Simulation summary

Li4Tl2CSe [R-3m, no. 166] by LDA (VWN) -> DOS within ~0.2 eV of EF 0.269 states/eV per atom